[r2SCAN] Bi1 Ga1 La1 P1 (space group C222_1, No. 20): volume = 25.8 Å³/atom
[optPBE-vdW] Al3 Cu4 (space group I4/mmm, No. 139), +1% uniaxial strain along [001], other dimensions held: density of states within about 0.2 eV of the Fermi level = 0.201 states/eV per atom
[LDA] Pb1 S3 V1 (space group Cmc2_1, No. 36), spins alternating (100) planes (remark: doubtful: it includes the strain energy of another functional's geometry): energy relative to the ferromagnetic start = -4.90 meV per V atom
[LDA] Pt2CoAl4 (space group P4/mmm): net magnetic moment = 0.09 μB/atom
[HSE06] ScGaAl2O6 (space group P-3m1): calculated band gap = 5.16 eV
[PBEsol] Pt7Sn (space group Fm-3m): volume = 15.5 Å³/atom
[PBEsol] Cd2 S2 Se1 Zn1 (space group P3m1, No. 156), at 3 GPa (remark: without LO-TO splitting): highest zone-center phonon frequency = 320 cm-1
[r2SCAN+D3(BJ)] S2 Ta2 Te4 W1 (space group P3m1, No. 156): formation energy = -0.43 eV/atom